Calculated properties

Fr4ZnP2 (space group R-3m) by PET-MAD-S 1.6 (machine-learned potential) -> incompressibility 17 GPa
Hf4GaO8 (space group F-43m), (001)-plane biaxial strain: -0.5% by DFT-PBEsol -> volume 15 Å³/atom
RbPbBi (space group P63mc) by PBEsol+D3(BJ) (remark: doubtful: the gap is so narrow that the bands may be crossed or inverted) -> computed E_g^dir 0.385 eV
Ti4CoPd (space group P4/mmm) by PBEsol+DMFT -> maximum dynamically screened moment of a d shell in the paramagnetic state 0.377 μ_B, maximum instantaneous local moment of a d shell 1.671 μ_B, quasiparticle mass enhancement factor m*/m_b 1.362
LiCu2F6 (space group P321) by SevenNet-l3i5 (machine-learned potential) -> formation energy per atom -1.8 eV per atom
Ba4CuAuSb2 (space group P4/mmm), at the lattice parameters of Ba4CuAuAs2 by DFT-PBEsol (remark: doubtful: the gap is so narrow that the bands may be inverted) -> hole eff. mass (directional harmonic avg.) 0.099 m0
La8Sb2Te4SeS (space group C2/m) by optB88-vdW (remark: doubtful: it includes the strain energy of another functional's geometry) -> formation energy per atom -1.7 eV per atom
ZrTa2C3 (space group I4/mmm), -2.4% uniaxial strain along [100] by optB88-vdW -> electronic DOS in a window of about ±0.2 eV centered on the Fermi energy 0.302 states/eV per atom
Cs2KWBrCl5 (space group I4mm) by SevenNet-l3i5 (machine-learned potential) -> formation energy per atom -1.5 eV per atom
Ta6Sn2As (space group P-62m) by HSEsol -> electronic DOS in a window of about ±0.2 eV centered on the Fermi energy 0.643 states/eV per atom
magnesium nitride chloride (Mg2NCl) (space group R-3m) by GLLB-SC -> computed E_g^dir 4.915 eV
Sn3Te4 (space group R-3m) by TM -> electronic DOS in a window of about ±0.2 eV centered on the Fermi energy 0.540 states/eV per atom